Simulation summary

Ru(0001) with one fcc-bound H atom per top-layer Ru atom, Hf atom (in a molecule with no bond to the surface; bonded to 3 N and 5 C) of intact adsorbed HfCp(NMe2)3, coverage 0.99 per nm² / r²SCAN+rVV10 (remark: at best metastable, as a reacted form is lower) / minimum Hf–N bond length 2.05 Å / length of the longest hafnium–nitrogen bond 2.07 Å / minimum Hf–C bond length 2.48 Å / length of the longest hafnium–carbon bond 2.54 Å / z − z(top heavy atom of the adsorbate-free surface) 4.6 Å
hydroxylated (001) surface of monoclinic HfO2 with 7.6 bridging OH groups per nm², Hf atom (in C11H24HfN3; bonded to 3 N and 5 C, and to O of the surface) of reacted HfCp(NMe2)3 (turned into C11H24HfN3 (with H from the slab, on Hf and O)), coverage 0.95 per nm² / r²SCAN+rVV10 (remark: other products may be lower) / minimum Hf–N bond length 2.16 Å / length of the longest hafnium–nitrogen bond 2.31 Å / minimum Hf–C bond length 2.61 Å / length of the longest hafnium–carbon bond 2.68 Å / adsorbate–surface Hf–O bond length 2.09 Å / z − z(top heavy atom of the adsorbate-free surface) 2.1 Å